PBEsol on HSE06 geometries run on h-BN (P6_3/mmc, hexagonal), aluminum-for-boron substitution paired with a beryllium-for-boron substitution, at the measured lattice, charge 0, spin 1/2, about C1 symmetry, nucleus: Al with 4 N at 1.75 to 2.03 Å, part of the defect, 1.79 Å from the atom with the most spin (remark: the isotropic part lacks core polarization) finished: a_iso(²⁷Al) = -26.1 MHz, axial part b of the aluminum-27 hyperfine interaction (A∥ = A_iso + 2b) = 4.35 MHz
G0W0@ωB97X-D3(BJ)//ωB97X-D3(BJ) run on gaseous Si2, name: disilicon (remark: not checked against measurements) finished: E_B of occupied level 7 (numbered from the HOMO, degenerate levels grouped) = 17.2 eV
HSE06-D3(BJ)//r2SCAN+rVV10 run on β-Si3N4(0001) with 6.0 NH2 and 6.0 NH per nm², reaction N-H* + HfCl4 → N-HfCl3* + HCl (first ligand exchange), 1.50 nm² cell (remark: r2SCAN+rVV10 missed its lab check on barriers; a higher saddle may lie on the way; a lower path may exist) finished: surface reaction barrier from the adsorbed reactant, E_act = 0.89 eV
DD-r2SCAN run on alpha-quartz SiO2, boron-for-silicon substitution paired with a phosphorus-for-silicon substitution, total spin moment of 1 μB in the -1 charge state and 0 μB in the -2 charge state, with a metastable structure in the -2 charge state (remark: one charge is never the lowest (negative U); the pair isn't bound at some charges; such values missed their lab check) finished: energy released on relaxing charge state -1 from the equilibrium geometry of charge state -2 to its own = 2.55 eV, energy released on relaxing charge state -2 from the equilibrium geometry of charge state -1 to its own = 2.54 eV
HISS run on wurtzite GaN (P63mc), S on N's site next to a vacancy of Ga, net spin 1 μB at charge -1 and 0 μB at charge -2 finished: offset ΔQ of the potential energy curve minima for charge states -1 and -2 = 1.68 amu^½ Å, maximum ionic displacement between the -1 and -2 charge states = 0.11 Å
rev-vdW-DF2 run on antiparallel bilayer SnS2 sliding from AbC AcB to AbC BaC stacking, under -4% biaxial strain, stacking listed bottom to top, anions in uppercase (remark: not checked against measurements) finished: peak interlayer shear stress τ_max = 337 MPa
r2SCAN on HSE06 geometries run on corundum (Al2O3), chlorine-for-oxygen substitution paired with a zirconium-for-aluminum substitution, charge 0, spin 1, about C1 symmetry, nucleus: O with 3 Al at 1.78 to 1.92 Å and 1 Zr at 2.11 Å, 2.11 Å from the atom with the most spin (remark: the ground state is unsure; the sign means little, as η is near 1) finished: electric quadrupole interaction constant eQV_zz/h of O-17 = 2.22 MHz
B3LYP-D4/C-PCM with no outer waters run on neutral complex [Pt(C2H3O2)(OH)(H2O)2] in water, square planar, singlet, ligand bound by 1 carboxyl O; ligand, in any protonation state: acetate finished: Pt–O(carboxyl) bond length = 2.062 Å, Pt–O(hydroxo) bond length = 1.995 Å, length of the shortest Pt–OH₂ bond = 2.041 Å, longest Pt–O(aqua) distance = 2.064 Å
ωB97M-V//ωB97X-D3(BJ) run on the gas-phase ligand exchange AlF3 + In(CH3)3 → Al(CH3)F2 + In(CH3)2F (remark: not checked against measurements) finished: ΔH_rxn at 298 K = 41.7 kJ/mol, ΔG_rxn (100 °C, 1 bar) = 39.2 kJ/mol, ΔG_rxn (200 °C, 1 bar) = 38.5 kJ/mol, ΔG_rxn (300 °C, 1 bar) = 37.7 kJ/mol, ΔG_rxn (400 °C, 1 bar) = 37.0 kJ/mol
r2SCAN+rVV10 run on ClF3 on clean Pt(111), coverage 0.94 × 10¹⁴ cm⁻², molecular state (remark: at best metastable, as a reacted form is lower in r2SCAN+rVV10) finished: shortest interfacial Cl-Pt bond, adsorbate Cl to substrate Pt = 2.97 Å, largest change in chlorine-fluorine bond length on adsorption = 0.025 Å
r2SCAN+rVV10 run on H-covered Si(111), reaction CH3(g) + H* → CH4(g) (abstraction by a radical) at a surface Si atom, 1.15 nm² cell (remark: this method missed its lab check on barriers) finished: surface reaction barrier from the adsorbed reactant, E_act = 0.06 eV, TS energy vs. separated reactants = -0.03 eV, reverse activation energy from the adsorbed products = 1.25 eV, energetic span of the reaction path, desorption included (largest rise from any state to a later one) = 0.08 eV
HSE06 hybrid DFT run on monoclinic ZrO2 (P2_1/c, monoclinic), nitrogen-for-oxygen substitution paired with a nitrogen-for-oxygen substitution, charge +2, spin 1, on the O site with 3 Zr at a mean 2.09 Å and the O site with 3 Zr at a mean 2.09 Å, about C1 symmetry, nucleus: O with 3 Zr at 2.07 to 2.12 Å, 2.67 Å from the atom with the most spin (remark: the ground state is unsure) finished: ¹⁷O isotropic hyperfine coupling constant = -4.00 MHz, A_dip(¹⁷O) (A∥ = A_iso + 2A_dip) = -1.98 MHz, electric quadrupole interaction constant eQV_zz/h of O-17 = -0.94 MHz, asymmetry parameter η = 0.20, spin density integrated over the atom's Voronoi cell = 0.022 electrons, N_s↑ − N_s↓ in the atom's PAW sphere = 0.001 electrons
r2SCAN molecular dynamics run on AlSb (F-43m), recoiling Sb atom, bonded to 4 Al, 144-atom cell at 0 K, kicked along [-0.2 -1 -0.57], 29° from pointing at a bonded neighbour, on a line that passes 1.3 Å from the Al atom 2.3 Å ahead, one trajectory after a recoil of 17.2 eV finished: ΔE_pot at 859.94 fs (relative to the pristine crystal) = 8.76 eV, ΔE_pot at 1293.34 fs (relative to the pristine crystal) = 7.48 eV
HISS run on interstitial O near the interface of amorphous Al2O3 on amorphous InGaZn4O7, 0.7 Å into the amorphous Al2O3 from interface 1, bonded to 1 Al + 3 Zn at charge +1, bonded to 1 Al + 1 Ga + 1 Zn at charge -2 (remark: one site in one model; a metastable level in HSE06; the defect moves or rebonds away from this site; not converged with the cell's size; its depth differs with its charge; the same calculation in HSE06 missed its lab check) finished: E(+1/-1) − E_V, with E_V of amorphous InGaZn4O7 = 1.77 eV
PBEsol on r2SCAN geometries run on TiSi (Pnma, orthorhombic), vacancy-mediated germanium diffusion, replacing silicon, paired with a silicon vacancy, with b < c < a (remark: the same calculation in r2SCAN missed its lab check) finished: Q at fixed vacancy concentration = 2.84 eV
ωB97M-V//ωB97X-D3(BJ) run on exit-channel complex of the protolysis Hf(CH3O)4(g) + HBr(g) → Hf(CH3O)3Br(g) + CH3OH(g), spin multiplicity 1 (remark: not checked against measurements) finished: H − H(separated reactants) at 298 K = -99.4 kJ/mol
r2SCAN meta-GGA run on OsAl (Pm-3m, cubic), iridium-for-osmium substitution finished: Bader charge on Ir = -2.34 e, local magnetic moment on Ir = 0 Bohr magnetons, defect relaxation volume = -0.2 Å³, minimum Ir-Al distance = 2.60 Å, minimum Ir-Os distance = 3.00 Å
r2SCAN meta-GGA run on O interstitial in 2:1:2 (In:Ga:Zn) amorphous In-Ga-Zn oxide, at a site where it rests at charge 0 as a peroxide ion, with O bonded to Ga at 1.93 Å, In at 2.32 Å, In at 2.50 Å, and O bonded to Ga at 1.99 Å, Zn at 2.05 Å, Fermi level at the conduction band minimum, against ½O2 (remark: a learned potential made the glass; not checked against measurements, and a related check on crystals missed; a single hole may be bound too weakly; one site in one model; includes a lasting rearrangement of the glass) finished: defect formation energy, q = -1 = 0.27 eV
harmonic transition-state theory on optB88-vdW//rev-vdW-DF2 run on *NH3 + *F → *NH2 + *HF on the mixed Al/Ru-terminated RuAl(110) surface (remark: the same calculation in rev-vdW-DF2 missed its lab check on barriers) finished: log10 of the forward rate constant in site⁻¹ s⁻¹ at 200 °C and unit coverages = -1.2, log10 of the forward rate constant in site⁻¹ s⁻¹ at 300 °C and unit coverages = 1.0, log10 of the forward rate constant in site⁻¹ s⁻¹ at 400 °C and unit coverages = 2.6, log10 of the backward rate constant in site⁻¹ s⁻¹ at 300 °C and unit coverages = 10.3
r2SCAN meta-GGA run on amorphous ternary oxide containing indium and gallium in a mole ratio of 1 to 5, Ga atom (bonded to 4 O; 3.60 Å from the defect) at interstitial H (charge +1; as a hydroxyl; nearest metals Ga at 2.4 Å, Ga at 2.5 Å, Ga at 2.7 Å, Ga at 2.7 Å and In at 3.5 Å) (remark: such values missed their lab check; a learned potential made the glass; includes a lasting rearrangement of the glass) finished: C_Q (e²qQ/h) of ⁷¹Ga = 21.9 MHz, electric field gradient asymmetry parameter = 0.47
PBEsol ΔSCF on r2SCAN+rVV10 geometries run on bare m-HfO2(001) surface, surface Hf atom (bonded to 6 O, and to Cl of the adsorbate; 1.1 Å below the adsorbate-free surface's top heavy atom) beside intact adsorbed ZrCl4, θ = 0.95 nm⁻² (remark: its lab check passed, but had no case like this; the surface is metastable, as it has a lower form; partly dissociated, with a bond stretched by over 18%; a bond of the surface opens; less sure for a transition metal in a compound) finished: E_B(Hf 4f7/2) − E_B(substrate Hf 4f7/2) = 0.15 eV
B3LYP-D4/C-PCM run on first intermediate in the aqueous cleavage of the Si-O bond of Si(CH3)(OH)2-OSiH3 (a cluster model of a low-k organosilicate) by HF, 4 further explicit waters, etchant at 1 mol/L, associative path; at this point: adduct finished: silicon–oxygen separation along the bond to the leaving group = 1.765 Å, Si–F bond distance (new bond) = 1.828 Å, entering group–reaction centre–leaving group bond angle = 174 deg
B3LYP-D4/C-PCM run on the aqueous cleavage of the Si-N bond of Si(CH3)(NH2)2-NHSiH3 (a cluster model of SiCN) by HF2⁻ with NH4⁺, 3 further explicit waters, etchant at 1 mol/L, its parts already together, associative path (remark: this method missed its lab check; probably overstates the barrier, as another protonated group would leave first; another path, with a much lower barrier, may be taken instead; ωB97M-V's Si-N barriers are far below those from measured etch rates) finished: G(top) − G(bottom) at 25 °C for the two points that set the ωB97M-V barrier = 33.0 kJ/mol
transition-state theory with Eckart tunneling on PBE0-D3(BJ)//ωB97X-D3(BJ) run on homogeneous gas reaction in which Ni(CO)3 oxidatively adds PH3 to afford NiH(PH2)(CO)3 (remark: the same calculation in ωB97M-V missed its lab check on rates; a far lower saddle may exist; may be far slower at low pressure) finished: log₁₀[k_∞(100 °C)/(cm³ molec⁻¹ s⁻¹)] = -27.6, log₁₀[k_∞(200 °C)/(cm³ molec⁻¹ s⁻¹)] = -24.6, log₁₀[k_∞(300 °C)/(cm³ molec⁻¹ s⁻¹)] = -22.5, log₁₀[k_∞(400 °C)/(cm³ molec⁻¹ s⁻¹)] = -21.1
r2SCAN+rVV10 run on short-circuited Cr(001)/PbTiO3(001)/Cr(001) capacitor with a tetragonal P4mm film, 16 cation planes thick, ending in TiO2 below and PbO above, bcc Cr strained to fit the film, abrupt single-domain model, polarized toward the top interface, at the interface that the polarization points away from (remark: not checked against measurements) finished: areal density of O(film)–Cr(electrode) contacts = 13.3 per nm², length of the shortest contact between oxygen in the film and chromium in the electrode = 1.87 Å, average contact length d_avg from oxygen in the film to chromium in the electrode = 1.87 Å, areal density of Ti(film)–Cr(electrode) contacts = 33.2 per nm², length of the shortest contact between titanium in the film and chromium in the electrode = 2.93 Å, average contact length d_avg from titanium in the film to chromium in the electrode = 3.05 Å
GGA-PBEsol run on rock salt AlN with Si on 4.17% of the cation sites and C on 4.17% of the anion sites, stress-free, one quasi-random Al46Si2C2N46 cell (remark: the same calculation in r2SCAN+rVV10 missed its lab check) finished: energy relative to the wurtzite phase = 255.4 meV per formula unit
G0W0@ωB97X-D3(BJ)//ωB97X-D3(BJ) run on gaseous MoCl2(NCMe), name: (acetonitrile)dichloromolybdenum (remark: not checked against measurements) finished: E_B of occupied level 7 (numbered from the HOMO, degenerate levels grouped) = 12.5 eV, E_B of occupied level 8 (numbered from the HOMO, degenerate levels grouped) = 13.2 eV, E_B of occupied level 9 (numbered from the HOMO, degenerate levels grouped) = 13.5 eV, E_B of occupied level 10 (numbered from the HOMO, degenerate levels grouped) = 13.7 eV, E_B of occupied level 11 (numbered from the HOMO, degenerate levels grouped) = 14.6 eV, E_B of occupied level 12 (numbered from the HOMO, degenerate levels grouped) = 15.9 eV
r2SCAN meta-GGA run on wurtzite BeO, chromium at an interstitial site, in the lowest-lying minimum on its diffusion path (remark: a rival form or path lies close; the supercell may bias an open shell's anisotropy; not checked against measurements) finished: lowest eigenvalue of the elastic dipole tensor in charge state +3, with the Fermi level at the VBM (positive for lattice expansion) = 17.7 eV, median eigenvalue of P_ij for q = +3 and E_F = E_v (positive = lattice expansion) = 17.7 eV, largest principal value of the elastic dipole tensor in charge state +3 with the Fermi level at the VBM (positive for lattice expansion) = 44.8 eV
r2SCAN meta-GGA run on amorphous Ga-Zn oxide (Ga:Zn = 2:1), Zn atom (bonded to 4 O; 3.64 Å from the defect) at an O vacancy holding two H (charge +2; as one H on metal and a hydroxyl; the missing O was bonded to 2 Ga and 1 Zn; nearest metals Ga at 1.7 Å, Zn at 2.0 Å, Ga at 2.5 Å, Zn at 2.9 Å and Ga at 3.1 Å) (remark: not checked against measurements; a learned potential made the glass; includes a lasting rearrangement of the glass; without the cell's charged background, about 0.2 eV higher per unit of positive charge; with the core hole its sign may differ) finished: initial-state chemical shift of the Zn 1s binding energy from its mean in the defect-free film = -0.01 eV, Zn 1s binding energy shift without final-state effects, relative to the same atom in the absence of the defect = -0.04 eV
PBEsol (partly with r2SCAN force constants) + T-matrix and Boltzmann transport run on cassiterite (SnO2), nickel at an interstitial site, RTA at 300 K, q = +2, S = 2/2, n_def = 1×10²⁰ cm⁻³, without phonon–carrier scattering (remark: the same calculation in r2SCAN missed its lab check on dopants that give free carriers; the defect's scattering is probably a little low; leaves out scattering by the defect's spin or reorientation) finished: ν at 50% cumulative κ_L = 2.5 THz, phonon mean free path at 50% cumulative thermal conductivity = 66 nm
PBEsol on r2SCAN geometries run on Ti2AlN (P6_3/mmc, hexagonal), rhodium diffusing interstitially (remark: not checked against measurements) finished: in-plane migration barrier, (001) plane = 0.27 eV, upper limit on the migration energy for diffusion in all three dimensions = 8.25 eV, solution energy at the highest saddle point, relative to bulk Rh = 1.16 eV
PBEsol ΔSCF on r2SCAN+rVV10 geometries run on bare W(110) slab, Cl atom (bonded to Si) of intact adsorbed SiCl4, θ = 0.88 nm⁻² (remark: not checked against measurements; at best metastable, as a reacted form is lower; a charge-transfer final state, so the main line may lie higher) finished: Cl 2p3/2 binding energy shift relative to Cl bonded to Si in gas-phase SiCl4 (work function of the adsorbate-free surface added) = -1.22 eV